Calculated properties

Calculations on orthorhombic Sc2PtSi6 (scandium platinum silicide) (space group Cmmm, orthorhombic) with r2SCAN yield a compression modulus of 103 GPa.

Calculations on Na2Ni7O14 (space group R-3) with r2SCAN+U yield a mass per unit volume of 4.25 g/cm^3 and an energy relative to the most stable decomposition products of 68 meV per atom.

With r2SCAN, we obtain for rhombohedral La3SbSe3 (space group R3c, rhombohedral) a mass per unit volume of 6.45 g/cm^3, an energy relative to the most stable decomposition products of 15 meV per atom and a cohesive energy of the solid of 5.23 eV atom⁻¹.

Calculations on orthorhombic Ba5Ta2O10 (barium tantalum oxide) (space group Ama2, orthorhombic) with HSE06 yield a calculated minimum direct band gap of 4.35 eV and a calculated band gap including spin-orbit coupling of 4.25 eV.

Calculations on TiN (titanium nitride) with r2SCAN yield a mass per unit volume of 5.42 g/cm^3, an energy relative to the most stable decomposition products of -66 meV per atom, a cohesive energy of the solid of 6.67 eV atom⁻¹ and a total DOS at the Fermi energy of 0.41 per eV per atom. In experiments on it, the density is 5.43 g/cm³ (face-centred cubic) and the cohesive energy is 6.63 eV per atom (cubic, atomization energy from thermochemical data at 298 K).

With r2SCAN, we obtain for Cd2AlTaO6 (space group R3) a compression modulus of 170 GPa.

Calculations on the (20-21) facet of trigonal LiCu2NbS4 (lithium copper niobium sulfide) (space group P31, trigonal) with r2SCAN (remark: may be polar) yield a surface energy σ of 0.51 J/m2.

With r2SCAN, we obtain for rhombohedral InTiS2 (indium titanium sulfide) (space group R-3m, rhombohedral) a net magnetic moment μ of 0.00 μ_B/atom.

With r2SCAN, we obtain for tetragonal Fe-Mn-Al compound Fe2MnAl (space group I4/mmm, tetragonal) a Wulff shape elongation of 1.09, an equilibrium crystal shape (ECS) flatness of 1, an area fraction of the dominant facet family in the Wulff shape of 43 %, an average surface energy of the equilibrium crystal shape of 1.99 J/m2, a formation energy ΔE_f for a 5 nm crystallite of 0.096 eV atom⁻¹ and a sphericity (Wulff construction) of 0.96.

Calculations on the (100) facet of monoclinic ordered Li3Rh2Pt4Ge1.5Si1.5 (space group C2/m, monoclinic) with RPBE yield a DFT-RPBE adsorption energy E_ads of O of 0.25 eV, a ΔE_CO* (RPBE) of -1.00 eV and a RPBE-calculated ΔE_ads(O) − ΔE_ads(CO) of 1.24 eV.

With a search for surface states (r2SCAN+rVV10), we obtain for monoclinic Zn2Al2Te5 (zinc aluminum telluride) (space group C2, monoclinic) (remark: may differ on a face or cut of like energy) a calculated part of the energy gap E_g taken up by surface states of 0.01 eV, a calculated band gap narrowing due to occupied surface states of 0.01 eV and a calculated in-gap extent of unoccupied surface states below the bulk CBM of 0.01 eV.

With r2SCAN, we obtain for KSrPtRuO6 (space group P21/m) a largest atomic magnetic moment of 1.48 μ_B, a J_s of 0.00 T and an energy gain of the FM state over the most stable alternative spin configuration of -4 meV per magnetic atom.

Calculations on rhombohedral Rb3Na2CuSb2 (rubidium sodium copper antimonide) (space group R-3m, rhombohedral) with r2SCAN+rVV10 yield an E_form of -0.47 eV atom⁻¹.

With r2SCAN, we obtain for triclinic Zn2Si5O12 (space group P1, triclinic) a volume per atom of 13.3 Å³ per atom.

With HSE06, we obtain for KCuBeTiSe3S (space group Ama2) a calculated band gap E_g of 2.41 eV.

Calculations on tetragonal Mg2SnTe4 (magnesium tin telluride) (space group I-4, tetragonal) with r2SCAN+rVV10 yield an E_form of -0.63 eV atom⁻¹.

With r2SCAN, we obtain for orthorhombic Pt-Pb compound Pt3Pb2 (space group Pnma, orthorhombic) an E_form of -0.14 eV atom⁻¹.

Calculations on the (01-12) facet of trigonal Na2(BH4)Cl (space group P-3m1, trigonal) with band alignment in G0W0 (on r2SCAN's bands) (remark: the crystal distorts in a learned potential) yield an ionisation potential of the most stable crystal face from one-shot GW of 8.97 eV and an E_vac − E_CBM (G0W0, most stable face) of 0.30 eV.

Calculations on tetragonal Cd14SnTe16 (cadmium tin telluride) (space group P-42m, tetragonal) with r2SCAN+rVV10 yield a compression modulus of 38 GPa.

With r2SCAN, we obtain for cubic K-Pt compound KPt (space group Pm-3m, cubic) a volume per atom of 24.3 Å³ per atom.

Calculations on the (001) surface of Ag37Bi2 (space group C2/m) with r2SCAN yield a r²SCAN ΔE_ads(S) of -0.50 eV.

Calculations on rhombohedral MnTa(PO4)3 (space group R-3, rhombohedral) with r2SCAN+U yield a largest atomic magnetic moment of 2.58 μ_B, a J_s of 0.00 T and an energy gain of the FM state over the most stable alternative spin configuration of -4 meV per magnetic atom.

With r2SCAN, we obtain for BaAl2Si2O8 (space group P21/c) an E_form of -3.28 eV atom⁻¹. In experiments on BaAl2Si2O8 (phase not stated), the formation enthalpy is -4222.1 kJ/mol (298 K).

With r2SCAN, we obtain for orthorhombic Sc-Ag-Al compound ScAg2Al5 (space group Pmma, orthorhombic) a compression modulus of 97 GPa.